With GAM, we obtain for a neutral Cu vacancy (6-fold site) in Cu2ZnO4 (R3m, #160) (28-site supercell, all Δμ = 0 relative to the elemental phases) (remark: doubtful: it includes the strain energy of another functional's geometry) a formation energy E_f of 3.59 eV.
Calculations on TiRu2Pt2Al3 (P4mm, #99) with DFT (r2SCAN) yield a formation enthalpy of -0.95 eV/atom.
Calculations on BaMgAu2Zn2 (P-3m1) with HISS yield a theoretical energy band gap of 0.00 eV.
Calculations on a (100) film of AuAg4In (about 13 Å thick (on the ordered crystal's own axes), with Pd for the outermost Ag) with DFT-PBEsol yield an electron work function of 4.77 eV.
With HISS+SOC, we obtain for the ordered HgS0.6Se0.4(100) surface (C2, #5) (14.2 Å thick film) a CBM depth below vacuum of 4.94 eV.
With hybrid DFT (HSE06), we obtain for the (010) surface of LiMnF4 (P21/c) (9.3 Å film) a maximum local spin moment of 3.457 Bohr magnetons.
Calculations on the Sc3RuRh2Ga3(10-10) surface (P-62m, #189) (6.3 Å thick film) with DFT-PBEsol yield a surface energy γ of 1.83 J/m².
Calculations on the (010) surface of AlCu (P21/m) (10.0 Å film) with HSE12 yield an electronic DOS in a window of about ±0.2 eV centered on the Fermi energy of 0.277 states/eV per atom.
Calculations on a Nb substitutional on Si in Ag2ZnSiO4 (Pc, #7) (1-in-4 replacement) with DFT (r2SCAN) yield a lattice parameter a of 5.535 Å, a lattice constant b of 5.555 Å, a c-axis lattice parameter of 8.873 Å, an avg. dopant–NN distance (4 neighbors) of 1.857 Å and a per-atom volume change ΔV/V0 of 4.056 %.
With r²SCAN+rVV10, we obtain for a Pt substitutional on Co in Zr6CoSi2 (P31m, #157) (1-in-6 replacement) a substitution energy E_sub of -1.72 eV.
With hybrid DFT (HSE06), we obtain for a vanadium substitutional on Pb in CaPbF6 (Fm-3m, #225) (1-in-4 replacement) a theoretical occupied-unoccupied gap of 3.142 eV, a net spin magnetization integrated over the cell of 1 Bohr magnetons and a maximum local spin moment of 0.962 Bohr magnetons.
With DFT (r2SCAN), we obtain for Ta substituting for Hf in Ba4HfO6 (R-3c) (1 in 4) (remark: doubtful) an avg. dopant–NN distance (6 neighbors) of 2.029 Å.
Calculations on a (11-20) film of ordered Ga0.75Al0.25P0.25Sb0.75 (around 8 Å in thickness, indices relative to the ordered structure's axes) with hybrid DFT (HSE06) (remark: doubtful: this k-mesh is coarse for a metal) yield an ionisation energy of 5.20 eV.
With TPSSh, we obtain for Cd5HgSe3Te3 (P3m1, #156) a theoretical maximum gap around the Fermi energy of 0.597 eV and a theoretical occupied-unoccupied gap of 0.597 eV.
Calculations on the Ba2MgAsSb(100) surface (Cmc21, #36) (9.5 Å thick film) with hybrid DFT (HSE06) yield a theoretical energy band gap of 1.22 eV.
Calculations on the Zr2AgIn(110) surface (P4/mmm, #123) (6.6 Å thick film) with HISS (remark: doubtful: it includes the strain energy of another functional's geometry) yield a surface energy γ of 1.50 J/m².
Calculations on a Re substitutional on Sb (site 2 of 3) in SbTe (P-3m1, #164) (1-in-18 replacement) with rev-vdW-DF2 yield a substitution energy E_sub of 1.83 eV.
Calculations on the Fe2Ir(001) surface (C2/m, #12) (11.7 Å thick film) with SevenNet-0 (machine-learned potential) yield a surface energy γ of 1.95 J/m².
With r²SCAN-L, we obtain for Zr substituting for Hf in SrHfPt (P4/nmm) (1 in 8) an electronic DOS in a window of about ±0.4 eV centered on the Fermi energy of 0.904 states/eV per atom.
Calculations on the KScSe2(11-20) surface (R3m, #160) (9.8 Å thick film) with mBEEF (remark: doubtful: it includes the strain energy of another functional's geometry) yield a surface energy γ of 0.51 J/m².
With B3LYP, we obtain for a neutral In vacancy (site 3 of 6) in In6AlAs2Sb5 (Cm) (42-atom cell) (remark: doubtful: the moment doesn't fit the electron count, so bands are partly filled on this k-mesh) a theoretical occupied-unoccupied gap of 0.000 eV, a net spin magnetization integrated over the cell of 1.5 Bohr magnetons and a maximum local spin moment of 0.117 Bohr magnetons.
Calculations on the YInO3(100) surface (Pnma, #62) (8.7 Å thick film) with DFT (r2SCAN) yield a CBM depth below vacuum of 3.67 eV.
With DFT-PBEsol, we obtain for the Pt5PdCu4(110) surface (P4/mmm, #123) (5.8 Å thick film) an electron work function of 5.43 eV.
Calculations on a Co substitutional on Fe in ordered K1.5Na0.5FeO4 (P-3m1, #164) (1-in-6 replacement) with DD-RSH-CAM yield a maximum local spin moment of 3.090 Bohr magnetons.